Computed values

| crystal | space group | system | functional | remark | result |
|---|---|---|---|---|---|
| low-density non-crystalline InGaZnO4 (mass density 4.75 g/cm³) | - | O vacancy holding one H (charge 0; as H on metal; the missing O was bonded to 1 In, 1 Ga and 1 Zn; nearest metals In at 1.8 Å, Zn at 2.0 Å, Ga at 2.3 Å, In at 3.7 Å and Zn at 4.1 Å) | LAK on r2SCAN geometries | not checked against measurements; a learned potential made the glass; this form is never the stable one in HSE06 | standard deviation of the whole ESR pattern from In, Ga and H hyperfine splittings 462.6 mT; standard deviation of the whole ESR pattern from In, Ga and H hyperfine splittings (without the nucleus that adds most) 24.2 mT; participation ratio of the spin (as a share of a cell of about 170 atoms) 0.042 |
| rutile SnO2 | P42/mnm | F on O's site next to a vacancy of Sn, charge -3, atom: O with 2 Sn at 1.92 to 1.95 Å, 2.2 Å from the defect | r2SCAN ΔSCF | such values missed their lab check | core-level O 1s binding-energy shift (relative to the perfect crystal) -2.64 eV; initial-state part of the O 1s shift (relative to the perfect crystal) -2.70 eV; final-state (screening) part of the O 1s shift (relative to the perfect crystal) 0.06 eV |
| gas-phase dissociation ZnEt(NEt2) → Zn(NEt2) + C2H5 | - | - | B2GP-PLYP-D3(BJ)//ωB97X-D3(BJ) | not checked against measurements | bond dissociation energy at 0 K 2.96 eV |
| β-Ga2O3(010) slab with a fluorinated surface holding 11.6 F per nm² | - | ligand transfer F* + SiCl4 → Cl* + SiFCl3, which hands Cl to a top Ga atom (originally bonded to 3 F and 2 O), 1.37 nm² surface cell | r2SCAN+rVV10 | not checked against measurements; the surface is metastable, as it has a lower form | adsorption energy before reaction (negative if bound) -0.78 eV; reaction energy (from the separated reactants to the adsorbed products, before desorption) -0.87 eV |
| Hf-site Y at the (011) head-to-tail 90° domain boundary in ferroelectric Pca21 Hf0.5Zr0.5O2 | - | a twin that exchanges b and c, by the operation (a,c,b), cations ordered in planes that alternate along a, charge -1, defect at (0, 0, 0) of the non-polar parent's cell, one defect per 75 Å² of wall | r2SCAN+rVV10 | - | shortest bond of Y (at its best place at the wall) 2.15 Å; Bader charge of Y (at its best place at the wall) 2.25 e; shortest bond of Y (in its preferred domain) 2.15 Å; Bader charge of Y (in its preferred domain) 2.24 e |
| wurtzite GaN | P63mc | Cu on Ga's site, charge +1, spin 3/2, about C3v symmetry, nucleus: N with 1 Cu at 1.96 Å and 3 Ga at 1.97 Å, 1.96 Å from the atom with the most spin | r2SCAN on HSE06 geometries | in a test radical the isotropic part was over 25% off the all-electron value | isotropic ¹⁴N hyperfine coupling a 12.1 MHz; axial ¹⁴N hyperfine coupling b (A∥ = a + 2b) 4.22 MHz |
| β-Si3N4 | P63/m | substitutional hydrogen impurity at the nitrogen site (HN), N(2c) site on the C3 axis, q = 0, H off-center after relaxation, n_def = 1×10²⁰ cm⁻³ | r2SCAN + T-matrix and Boltzmann transport | this method missed its lab check; this method makes the pure crystal's conductivity far too high; rough, as an atom is too loosely held to be harmonic | mean phonon-defect scattering rate from the force-constant change alone (2 THz) 11 ns⁻¹; mean phonon-defect scattering rate from the force-constant change alone (3 THz) 270 ns⁻¹; mean phonon-defect scattering rate from the force-constant change alone (4 THz) 190 ns⁻¹; mean phonon-defect scattering rate from the force-constant change alone (6 THz) 93 ns⁻¹; mean phonon-defect scattering rate from the force-constant change alone (8 THz) 110 ns⁻¹; mean phonon-defect scattering rate from the force-constant change alone (12 THz) 90 ns⁻¹ |
| orthorhombic LaSn2 | Cmmm | DFT-r2SCAN optimised structure, a0 < c0 < b0 | LAK | - | ballistic conductance per area (across the (111) plane) 0.402 ×10¹⁵ S/m² |
| benzene adsorbed on bare Ru(0001) | - | molecularly adsorbed at 0.99 per nm² | r2SCAN+rVV10 | this method missed its lab check | adsorption energy (negative if bound) -2.77 eV |
| freestanding (101)-oriented HfO2 thin film 8 cation layers thick, cut from the ferroelectric orthorhombic Pca2_1 phase | - | polar c axis, F⁻ adsorption on the positive face and F-for-O substitution on the negative face, 1 of each per 36 Å² surface cell | r2SCAN+rVV10 | not checked against measurements | mean cation Bader charge in cation layer 1 (counted from the polarization's positive face) 2.61 e; mean cation Bader charge in cation layer 2 (counted from the polarization's positive face) 2.65 e; mean cation Bader charge in cation layer 3 (counted from the polarization's positive face) 2.67 e; mean cation Bader charge in cation layer 4 (counted from the polarization's positive face) 2.66 e; mean cation Bader charge in cation layer 5 (counted from the polarization's positive face) 2.66 e; mean cation Bader charge in cation layer 6 (counted from the polarization's positive face) 2.66 e |
| the aqueous cleavage of the In-N bond of In(OH)2(H2O)-NHIn(OH)2(H2O) (a cluster model of InN) by H3PO4 | - | 3 further explicit waters, etchant at 1 mol/L, a path on which the metal first binds the new group | ωB97M-V/C-PCM//B3LYP-D4 | this method missed its lab check; includes the metal's uptake of water; the metal may hold too few waters; forms with a further bridge, which can be much lower, were left out | Gibbs energy of the reactant complex relative to the separated reactants (25 °C) -72.8 kJ/mol; Gibbs energy of the first transition state relative to the separated reactants (In-O forms, 25 °C) -42.9 kJ/mol; Gibbs energy of the first intermediate relative to the separated reactants (with the bond whole and a new group other than water on the metal, 25 °C) -97.9 kJ/mol; Gibbs energy of the second transition state relative to the separated reactants (In-O forms, 25 °C) -65.6 kJ/mol; Gibbs energy of the second intermediate relative to the separated reactants (with the bond whole and a new group other than water on the metal, 25 °C) -93.3 kJ/mol; Gibbs energy of the third transition state relative to the separated reactants (In-N breaks and H transfer, 25 °C) -15.1 kJ/mol |
| gaseous cyclo[CH2CH2CH2CHCH] | - | partial pressure 10 Pa in 100 Pa of N2 | unimolecular rate theory on r2SCAN-D4//PBE0-D3(BJ) | the same calculation in ωB97M-V missed its lab check on main-group rates; faster routes may be missing | log10 of the total one-step unimolecular decomposition rate in s⁻¹ (100 °C) -17.9; log10 of the total one-step unimolecular decomposition rate in s⁻¹ (200 °C) -11.5; log10 of the total one-step unimolecular decomposition rate in s⁻¹ (300 °C) -7.2; log10 of the total one-step unimolecular decomposition rate in s⁻¹ (400 °C) -4.2; temperature at which the total one-step unimolecular decomposition rate reaches 0.01 s⁻¹ 500 °C |
| diamond cubic Si | Fd-3m | substitutional chlorine impurity (ClSi), charge +2, spin 1/2, about C2v symmetry, nucleus: Si with 4 Si at 2.35 to 2.36 Å, 5.68 Å from the atom with the most spin, mean of 4 alike | HSE06 | - | net spin on the atom (in its Voronoi cell) 0.009 electrons; net s spin on the atom (in its PAW sphere) 0.002 electrons; net p spin on the atom (in its PAW sphere) 0.003 electrons |
| outward diffusion of O at the Al-terminated γ-TiAl(110) surface | - | indices of the four-atom cell, 1.5 O atoms/nm², from its most stable site up to 2.15 Å deep to that on the surface | BEEF-vdW on rescaled rev-vdW-DF2 geometries | not checked against measurements | overall barrier (without zero-point energy) 1.03 eV |
| the reaction Ni(CH2CHCH2)(Cp)* → Ni(CH2CHCH2)* + (Cp)* on Al/Ni-terminated NiAl(110) precovered with 2.1 CH2CHCH2 per nm² | - | 0.94 nm² cell | RPBE//rev-vdW-DF2 | a lower path may have been missed; DFT didn't follow the whole path | energy of the transition state relative to the gas-phase reactant 1.88 eV |
| isolated neutral Cu–Y diatomic system | - | pair energy minus the sum of the isolated-atom energies, lowest state found | scalar-relativistic LDA | not checked against measurements | interaction energy (0.6 Å apart) 1005.5 eV; interaction energy (0.7 Å apart) 547.3 eV; interaction energy (0.8 Å apart) 308.5 eV; interaction energy (0.9 Å apart) 182.4 eV; interaction energy (1 Å apart) 111.5 eV; interaction energy (1.1 Å apart) 69.20 eV |